Compound & Space group & Case & Functional & Result \\
\hline
GeP$_2$ (germanium diphosphide) & Pbam & temp. 300 K & r2SCAN+rVV10 & median phonon group velocity (heat-carrying modes, minimum-κ direction) 0.92 km s⁻¹; median lifetime of phonons carrying heat along the worst-conducting direction 47 ps \\
AlPSe & C2/m & temp. 300 K & r2SCAN+rVV10 & median group velocity of heat-carrying phonons along the direction of highest thermal conductivity 2.5 km s⁻¹; median lifetime of heat-carrying phonons along the direction of highest thermal conductivity 13 ps \\
AgPtIrO$_6$ & P$\bar{3}$1c & temp. 300 K & r2SCAN & median phonon group velocity (heat-carrying modes, minimum-κ direction) 1.3 km s⁻¹; median lifetime of phonons carrying heat along the worst-conducting direction 20 ps \\
Ba$_3$CoScO$_6$ & R$\bar{3}$c & temp. 600 K & r2SCAN+U & median phonon group velocity (heat-carrying modes, minimum-κ direction) 2.2 km s⁻¹; median lifetime of phonons carrying heat along the worst-conducting direction 8.2 ps \\
Ag$_2$Sc$_2$TiS$_6$ & P$\bar{3}$1m & temp. 300 K & r2SCAN & median phonon group velocity (heat-carrying modes, minimum-κ direction) 1.9 km s⁻¹; median lifetime of phonons carrying heat along the worst-conducting direction 0.81 ps \\
ZrSe$_2$ (zirconium(IV) selenide) & R$\bar{3}$m & temp. 300 K & r2SCAN+rVV10 & median group velocity of heat-carrying phonons along the direction of highest thermal conductivity 2.4 km s⁻¹; median lifetime of heat-carrying phonons along the direction of highest thermal conductivity 17 ps \\
Cs2MnF5 & P4/mmm & at 300 K & r2SCAN+U & median group velocity of heat-carrying phonons along the direction of highest thermal conductivity 1.8 km s⁻¹; median lifetime of heat-carrying phonons along the direction of highest thermal conductivity 1.6 ps \\
KCrSnS$_4$ & Pm & temp. 300 K & r2SCAN & median group velocity of heat-carrying phonons along the direction of highest thermal conductivity 2.4 km s⁻¹; median lifetime of heat-carrying phonons along the direction of highest thermal conductivity 6.6 ps \\
CuTa$_2$O$_6$ (copper(II) tantalate) & P$\bar{1}$ & temp. 300 K & r2SCAN & median group velocity of heat-carrying phonons along the direction of highest thermal conductivity 2.2 km s⁻¹; median lifetime of heat-carrying phonons along the direction of highest thermal conductivity 14 ps \\
AsSBr & P2$_1$/c & temp. 300 K & r2SCAN+rVV10 & median group velocity of heat-carrying phonons along the direction of highest thermal conductivity 1.0 km s⁻¹; median lifetime of heat-carrying phonons along the direction of highest thermal conductivity 5.0 ps \\
Zn$_2$MnPd$_2$O$_8$ & C2/m & temp. 600 K & r2SCAN & median phonon group velocity (heat-carrying modes, minimum-κ direction) 2.5 km s⁻¹; median lifetime of phonons carrying heat along the worst-conducting direction 15 ps \\
BiScTe$_3$ & R3m & temp. 600 K & r2SCAN+rVV10 & median group velocity of heat-carrying phonons along the direction of highest thermal conductivity 1.1 km s⁻¹; median lifetime of heat-carrying phonons along the direction of highest thermal conductivity 9.1 ps \\
BiTeCl (bismuth telluride chloride) & P6$_3$mc & temp. 300 K & r2SCAN+rVV10 & median group velocity of heat-carrying phonons along the direction of highest thermal conductivity 1.1 km s⁻¹; median lifetime of heat-carrying phonons along the direction of highest thermal conductivity 17 ps \\
AgCu(SeO$_4$)$_2$ & P$\bar{1}$ & temp. 300 K & r2SCAN & median group velocity of heat-carrying phonons along the direction of highest thermal conductivity 2.1 km s⁻¹; median lifetime of heat-carrying phonons along the direction of highest thermal conductivity 6.8 ps \\
MnSeS & R3m & temp. 600 K & r2SCAN+rVV10 & median group velocity of heat-carrying phonons along the direction of highest thermal conductivity 2.4 km s⁻¹; median lifetime of heat-carrying phonons along the direction of highest thermal conductivity 9.3 ps \\
K$_2$B$_2$S$_7$ & C2/c & temp. 300 K & r2SCAN & median group velocity of heat-carrying phonons along the direction of highest thermal conductivity 2.1 km s⁻¹; median lifetime of heat-carrying phonons along the direction of highest thermal conductivity 4.2 ps \\
InSe3 & P1 & at 600 K & r2SCAN+rVV10 & median group velocity of heat-carrying phonons along the direction of highest thermal conductivity 1.2 km s⁻¹; median lifetime of heat-carrying phonons along the direction of highest thermal conductivity 6.1 ps \\
SrCuScS$_3$ & Cmcm & temp. 300 K & r2SCAN & median phonon group velocity (heat-carrying modes, minimum-κ direction) 2.7 km s⁻¹; median lifetime of phonons carrying heat along the worst-conducting direction 14 ps \\
CoMnSeO$_6$ & C2/c & temp. 300 K & r2SCAN+U & median phonon group velocity (heat-carrying modes, minimum-κ direction) 2.5 km s⁻¹; median lifetime of phonons carrying heat along the worst-conducting direction 13 ps \\
Ga$_2$(HPO$_3$)$_3$ (gallium(III) phosphite) & P6$_3$/m & temp. 600 K & r2SCAN & median phonon group velocity (heat-carrying modes, minimum-κ direction) 1.6 km s⁻¹; median lifetime of phonons carrying heat along the worst-conducting direction 5.1 ps \\
KAlF$_4$ (potassium aluminum tetrafluoride) & P2$_1$/m & temp. 300 K & r2SCAN & median phonon group velocity (heat-carrying modes, minimum-κ direction) 2.2 km s⁻¹; median lifetime of phonons carrying heat along the worst-conducting direction 4.2 ps \\
Hg$_2$WO$_4$ (mercury(I) tungstate) & C2/c & temp. 600 K & r2SCAN+rVV10 & median phonon group velocity (heat-carrying modes, minimum-κ direction) 0.88 km s⁻¹; median lifetime of phonons carrying heat along the worst-conducting direction 6.1 ps \\
ZrNF (zirconium nitride fluoride) & P2$_1$/c & temp. 600 K & r2SCAN & median group velocity of heat-carrying phonons along the direction of highest thermal conductivity 3.2 km s⁻¹; median lifetime of heat-carrying phonons along the direction of highest thermal conductivity 0.84 ps \\
Dy2CuB8O16 & P21/c & at 600 K & r2SCAN & median group velocity of heat-carrying phonons along the direction of highest thermal conductivity 2.4 km s⁻¹; median lifetime of heat-carrying phonons along the direction of highest thermal conductivity 0.88 ps \\